DFT results

α-quartz SiO2(0001) with 9.7 geminal silanols per nm², etch step (*O)2SiF2 + H2O(g) → (*O)SiF2(OH) + *OH (H2O breaking the Si-O back bond), 1.44 nm² cell by HSE06-D3(BJ)//r2SCAN+rVV10 (remark: r2SCAN+rVV10 missed its lab check on barriers) -> activation barrier (from the adsorbed state) 1.48 eV, transition-state energy (relative to the separated reactants) 0.80 eV, reverse barrier 1.03 eV
AlH(acac)* on Al–Sc-terminated Al₃Sc(111), acac: acetylacetonate by optB88-vdW//rev-vdW-DF2 (remark: the same calculation in rev-vdW-DF2 missed its lab check) -> formation energy (against Al(s), CH4(g), H2O(g) and H2(g)) 2.29 eV
loss of one H atom from adsorbed CH₃NH₂ to the Ni/Si-terminated NiSi(111) surface, leaving CH₂NH₂* and H* by rev-vdW-DF2 (remark: a much lower path may exist) -> C-H distance in the transition state (breaking bond) 2.60 Å, magnitude of the transition state's imaginary frequency (rigid slab) 60 cm-1, net Bader charge on the adsorbate in the transition state -0.15 e, zero-point correction to the forward barrier -0.20 eV
4-cation-layer rutile (P42/mnm) TiO₂(110) slab in vacuum, 2×1 cell, with 2 × (O replaced by NH) on each face per 38 Å² cell by one-shot HSE06 on r2SCAN+rVV10 orbitals and geometries (remark: not checked against measurements; sensitive to the arrangement of H; the k-mesh can miss a band edge) -> ionisation energy (mean of both faces) 6.40 eV
Ar–W pair (neutral atoms, isolated), lowest electronic state found, relative to the separate atoms by scalar-relativistic ωB97M-V (remark: not checked against measurements) -> interaction energy (0.7 Å apart) 587.3 eV, interaction energy (0.8 Å apart) 358.5 eV, interaction energy (0.9 Å apart) 222.9 eV
non-crystalline In–Ga–Zn oxide with [In]:[Ga]:[Zn] = 2:1:1, O atom (bonded to 2 In and 2 Ga; 3.56 Å from the defect) at interstitial H (charge +1; as a hydroxyl; nearest metals In at 2.6 Å, In at 2.8 Å, Ga at 2.8 Å, In at 2.9 Å and Ga at 3.1 Å) by r2SCAN (remark: not checked against measurements; a learned potential made the glass; without the cell's charged background, about 0.2 eV higher per unit of positive charge; with the core hole its sign may differ) -> initial-state O 1s binding-energy shift (relative to its element's mean in the defect-free film) 0.59 eV, initial-state O 1s binding-energy shift (relative to the same atom without the defect) 0.27 eV
gaseous Al(MeCp)I2, 10 Pa in 100 Pa of N2 by unimolecular rate theory on ωB97M(2)//PBE0-D3(BJ) (remark: the same calculation in ωB97M-V missed its lab check on main-group rates) -> log10 of an upper bound on the total one-step unimolecular decomposition rate in s⁻¹ (100 °C) -17.5, log10 of an upper bound on the total one-step unimolecular decomposition rate in s⁻¹ (200 °C) -11.1, log10 of an upper bound on the total one-step unimolecular decomposition rate in s⁻¹ (300 °C) -6.9, log10 of an upper bound on the total one-step unimolecular decomposition rate in s⁻¹ (400 °C) -4.0, temperature at which an upper bound on the total one-step unimolecular decomposition rate reaches 0.01 s⁻¹ 485 °C
AlMe3 adsorbed on fluorinated wurtzite ZnO(10-10), with 11.9 F per nm², coverage 0.75 per nm², intact by r2SCAN+rVV10 (remark: the surface is metastable, as it has a lower form; a bond of the surface opens) -> shortest bond from adsorbate C to surface Zn 1.99 Å, shortest bond from adsorbate Al to surface F 1.78 Å, largest change in Al-C bond length on adsorption 0.297 Å
α-Al2O3 (space group R-3c), interstitial F, charge -1, no free-carrier scattering, 1e20 defects/cm³ by r2SCAN + T-matrix and Boltzmann transport (remark: this method missed its lab check on dopants that give free carriers; the defect's scattering is probably a little low) -> lattice thermal conductivity at 300 K (perpendicular to c) 32.4 W/(m K), lattice thermal conductivity at 300 K (along c) 34.0 W/(m K)
Mg-doped InGaZnO₄ (R3m, 25% of Zn sites substituted, 3.1×10²¹ cm⁻³), crystal with Ga and Zn in separate layers, periodic array of neutral dopants, at the undoped r2SCAN lattice, no spin-orbit coupling by LAK on r2SCAN geometries (remark: not checked against measurements) -> shift of the valence band edge on doping (aligned at the host's cores) -0.178 eV, spectral weight kept by the valence band edge 84 %, share of the valence band edge on Mg 0.4 %, shift of the conduction band edge on doping (aligned at the host's cores) 0.079 eV, spectral weight kept by the conduction band edge 99 %, share of the conduction band edge on Mg 0.9 %
gaseous LuCl2, name: lutetium dichloride by ωB97M-V//ωB97X-D3(BJ) (remark: not checked against measurements) -> vertical ionization energy 7.07 eV, adiabatic ionization energy 6.95 eV, vertical electron affinity 1.64 eV, adiabatic electron affinity 1.83 eV, anion vertical detachment energy 1.95 eV
non-crystalline Ga-Zn oxide of metal composition Ga:Zn = 1:1, O atom (bonded to 2 Ga and 1 Zn; 3.38 Å from the defect) at interstitial H (charge -1; as H on metal; nearest metals Zn at 1.7 Å, Zn at 1.9 Å, Ga at 2.4 Å, Ga at 3.2 Å and Zn at 3.3 Å) by LAK on r2SCAN geometries (remark: such values missed their lab check; a learned potential made the glass; usually not the lowest form at this charge) -> quadrupole coupling C_Q of ¹⁷O 4.59 MHz
3C-SiC (space group F-43m), Cu on Si's site, neutral, 3 unpaired electrons by PBEsol (partly with r2SCAN force constants) + T-matrix and Boltzmann transport (remark: the same calculation in r2SCAN missed its lab check; leaves out scattering by the defect's spin or reorientation; may not be converged in the phonon mesh; from a small supercell, whose images affect the defect strongly) -> lattice thermal conductivity at 300 K (1e17 defects/cm³) 480 W/(m K), lattice thermal conductivity at 300 K (1e18 defects/cm³) 461 W/(m K), lattice thermal conductivity at 300 K (1e19 defects/cm³) 379 W/(m K), lattice thermal conductivity at 300 K (1e20 defects/cm³) 218 W/(m K), lattice thermal conductivity at 300 K (1e21 defects/cm³) 94.8 W/(m K)
solid Cu2(C6H8)(hfac)2 (C6H8 has SMILES C=CC#CCC), molecular crystal, space group Aea2, 4 formula units per primitive cell, an ordered model of a disordered crystal by PBE0-D4//rev-vdW-DF2 (remark: the same calculation in rev-vdW-DF2 missed its lab check on differences between like compounds) -> static sublimation energy (no vibrations) 129.5 kJ/mol, sublimation enthalpy at 298 K (estimated as the static energy minus 2RT) 124.5 kJ/mol, D4 dispersion part of the static sublimation energy 138.6 kJ/mol
silicon (100) surface (2×1) whose dimers each carry one hydrogen atom and one NH₂ group, with all the groups on the same side of the row, Hf atom (in C9H24HfN3; bonded to 3 N, and to 2 N of the surface) of the adsorbed product of the step N-H* + Hf(NEtMe)4 → N-Hf(NEtMe)3* + HNEtMe, coverage 0.85 per nm² by r2SCAN+rVV10 (remark: the product may have lower forms) -> shortest bond length Hf-N 2.04 Å, longest bond length Hf-N 2.07 Å, shortest bond length Hf-N (to the surface) 2.12 Å, longest bond length Hf-N (to the surface) 2.50 Å, height above the adsorbate-free surface's top heavy atom 1.5 Å
AlMe2Cl adsorbed on amorphous HfO2 with 6.7 OH per nm², coverage 0.84 per nm², intact by r2SCAN+rVV10 (remark: one small patch, and a learned potential made the glass) -> shortest bond from adsorbate Al to surface O 1.83 Å, shortest hydrogen bond (O-H···Cl, from the surface's H to the acceptor) 2.15 Å, largest change in Al-Cl bond length on adsorption 0.148 Å, largest change in Al-C bond length on adsorption 0.025 Å
I atom loss from gaseous AlF₂I to form AlF₂ by ωB97M-V//ωB97X-D3(BJ) (remark: not checked against measurements) -> bond dissociation energy at 0 K 3.46 eV
monoclinic zirconia, N-H pair (N_O–Hᵢ), charge +1, spin 1/2, on the O site with 3 Zr at a mean 2.09 Å, about C1 symmetry, nucleus: Zr with 6 O at 2.10 to 2.22 Å, 1 N at 2.22 Å and 1 H at 2.38 Å, 2.22 Å from the atom with the most spin by HSE06 (remark: this charge is never the stable one; the isotropic part is numerically unsure by about 3 MHz; the isotropic part lacks core polarization) -> principal ⁹¹Zr hyperfine value (smallest in size) 1.13 MHz, principal ⁹¹Zr hyperfine value (middle in size) 5.41 MHz, principal ⁹¹Zr hyperfine value (largest in size) 6.17 MHz
Cu (copper) (space group Fm3̄m), interstitial O paired with Ru substituting for Cu, 108-site supercell, 2.00 Å apart, sharing 4 host neighbours, O beside 5 Cu by r2SCAN -> change in the relaxation volume on pairing -0.1 Å³, largest displacement of a host atom 0.24 Å, Bader charge of Ru -0.01 e, shortest Ru-Cu distance 2.50 Å, displacement of Ru off the lattice site 0.13 Å, Bader charge of O -1.10 e
gaseous MoCl4(NEtMe)⁻, triplet, anion of: tetrachloro(ethylmethylamido)molybdenum by ωB97X-D3(BJ) -> Mo-Cl distance (center to ligand) 2.379 Å, Mo-N distance 1.857 Å, smallest Cl-Mo-Cl angle 88 degrees, largest Cl-Mo-Cl angle 160 degrees, smallest Cl-Mo-N angle 99 degrees, largest Cl-Mo-N angle 101 degrees
decomposition of surface-bound (CH₃)₃CN to surface-bound CH₃C(CH₂)(CH₃)N and hydrogen adatom on Mo(321) by harmonic transition-state theory on rev-vdW-DF2 (remark: this method missed its lab check on barriers) -> log10 of the forward rate constant in s⁻¹ (200 °C) 5.2, log10 of the forward rate constant in s⁻¹ (300 °C) 6.4, log10 of the forward rate constant in s⁻¹ (400 °C) 7.2, log10 of the backward rate constant in s⁻¹ (300 °C, per site at unit coverages) -0.1
conversion of gaseous Ta((CH₃)₃CN)(N(CH₃)₂)3 and N₂H₄ into gaseous Ta((CH₃)₃CNH)(N(CH₃)₂)3(NH₂NH) via addition by PW6B95-D3(BJ)//ωB97X-D3(BJ) (remark: not checked against measurements) -> reaction enthalpy at 298 K -60.1 kJ/mol
In-doped polar orthorhombic ZrO₂ (Pca2₁) with In on 6.25% of cation sites and charge-compensating vacancies on 1.56% of O sites, (001) film at +2% biaxial strain, one quasi-random Zr30In2O63 cell, single domain, axis 1 the long one and 3 along the polarization as counted from fluorite by r2SCAN+rVV10 (remark: not checked against measurements) -> elastic constant C11 248 GPa, elastic constant C22 351 GPa, elastic constant C33 346 GPa, elastic constant C23 110 GPa, elastic constant C13 76 GPa, elastic constant C12 78 GPa
bare ruthenium(0001), reaction [C6H17N2Si]* + HfCp(NMe2)3 → NMe2* + [C6H17N2Si]Hf(C5H5)(NMe2)2* (HfCp(NMe2)3 = (cyclopentadienyl)tris(dimethylamido)hafnium) at a full inhibitor layer of bis(dimethylamino)dimethylsilane (bound by SiMe2(NMe2)2 → SiC6H17N2* + ½ H2; 1.9 per nm²), 1.57 nm² cell, gas at 10 Pa by transition-state theory on optB88-vdW//r2SCAN+rVV10 (remark: not checked against measurements; a structure isn't fully relaxed; from a constrained structure, not a true saddle; with estimated vibrations) -> log10 of the rate constant of the reaction from the adsorbed state in s⁻¹ (250 °C) -23.3
dissociation of adsorbed W(CH₃)₃ into adsorbed W(CH₃)₂ and CH₃ on the Si-terminated (112) surface of tetragonal WSi₂ by harmonic transition-state theory on optB88-vdW//rev-vdW-DF2 (remark: the same calculation in rev-vdW-DF2 missed its lab check on barriers; the saddle has no imaginary mode on a rigid slab; further bonds break past the saddle) -> log10 of the forward rate constant in s⁻¹ (200 °C) 9.2, log10 of the forward rate constant in s⁻¹ (300 °C) 9.8, log10 of the forward rate constant in s⁻¹ (400 °C) 10.2, log10 of the backward rate constant in s⁻¹ (300 °C, per site at unit coverages) -5.6
GaAs (F-43m) with a substitutional germanium concentration of 1.4×10²¹ cm⁻³ (6.25% of the gallium sublattice), periodic array of neutral dopants, at the undoped r2SCAN lattice, no spin-orbit coupling by LAK on r2SCAN geometries (remark: not checked against measurements) -> shift of the valence band edge on doping (aligned at the host's cores) -0.064 eV, spectral weight kept by the valence band edge 99 %, share of the valence band edge on Ge 1.2 %, shift of the conduction band edge on doping (aligned at the host's cores) -0.299 eV, spectral weight kept by the conduction band edge 82 %, share of the conduction band edge on Ge 10 %
SiH₂I₂ on the Si/Ti-terminated C54 TiSi₂(131) surface (a < b < c setting) by rev-vdW-DF2 (remark: an adsorbate has partly split; some starts fell apart, so it may be short-lived) -> zero-point energy change on adsorption -0.03 eV, net Bader charge on the adsorbate -0.89 e, work function change on adsorption (one adsorbate per 1.11 nm²) 0.13 eV, highest harmonic wavenumber of the adsorbate 2116 cm-1
dissociation of adsorbed CH₃NH₂ into adsorbed CH₃ and NH₂ on Si-terminated hexagonal MoSi₂(101̄1) by harmonic transition-state theory on r2SCAN+rVV10//rev-vdW-DF2 (remark: the same calculation in rev-vdW-DF2 missed its lab check on barriers) -> log10 of the forward rate constant in s⁻¹ (200 °C) -9.6, log10 of the forward rate constant in s⁻¹ (300 °C) -5.7, log10 of the forward rate constant in s⁻¹ (400 °C) -2.9, log10 of the backward rate constant in s⁻¹ (300 °C, per site at unit coverages) -17.2, log10 of the reaction probability per collision from the gas (300 °C) -10.8
gaseous MoF4Cl, name: chlorotetrafluoromolybdenum by CCSD(T)//ωB97X-D3(BJ) (remark: not checked against measurements) -> adiabatic ionization energy 9.77 eV, vertical electron affinity 2.72 eV, adiabatic electron affinity 3.66 eV, anion vertical detachment energy 4.17 eV
amorphous In-Ga-Zn oxide (In:Ga:Zn = 5:1:6), H atom (neighbours In at 2.13 Å (which has 5 O), In at 2.17 Å (4 O), In at 2.17 Å (5 O); nearest O at 2.55 and 2.56 Å) at interstitial H (charge -1; as H on metal; nearest metals In at 2.1 Å, In at 2.2 Å, In at 2.2 Å, In at 2.9 Å and Zn at 2.9 Å) by r2SCAN (remark: such values missed their lab check, which had only other elements; a learned potential made the glass; usually not the lowest form at this charge) -> quadrupole coupling C_Q of ²H -0.014 MHz, field-gradient asymmetry η 0.26
pristine TiN(100), reaction [C4H10O3P]* + Ru(PhEt)(Et-chd) → [C4H10O3P]Ru(PhEt)* + Et-chd (Ru(PhEt)(Et-chd) = (1-ethyl-1,4-cyclohexadiene)(ethylbenzene)ruthenium) at a full inhibitor layer of butylphosphonic acid (bound by BuPO3H2 → PC4H10O3* + ½ H2; 5.6 per nm²), 1.78 nm² cell by rev-vdW-DF2//r2SCAN+rVV10 (remark: not checked against measurements; from a constrained structure, not a true saddle) -> transition-state energy (relative to the separated reactants) 8.73 eV
dissociation of adsorbed SiCl₃CH₃ into SiCl₂CH₃* and Cl* on Si-terminated NbSi₂(101̄2) by r2SCAN+rVV10//rev-vdW-DF2 (remark: the same calculation in rev-vdW-DF2 missed its lab check) -> activation barrier from the adsorbed reactant 0.62 eV, energy of the transition state relative to the gas-phase reactant 0.18 eV